3C-SiC [F-43m], interstitial Fe, neutral, 2 unpaired electrons, 1e20 defects/cm³ | HSE06 (partly with r2SCAN force constants) + T-matrix and Boltzmann transport (remark: the same calculation in r2SCAN missed its lab check; leaves out scattering by the defect's spin or reorientation; may not be converged in the phonon mesh; from a small supercell, whose images affect the defect strongly) | lattice thermal conductivity at 300 K (free paths limited by boundaries to 20 nm): 28.1 W/(m K) | lattice thermal conductivity at 300 K (free paths limited by boundaries to 100 nm): 56.3 W/(m K) | lattice thermal conductivity at 300 K (free paths limited by boundaries to 1000 nm): 88.8 W/(m K)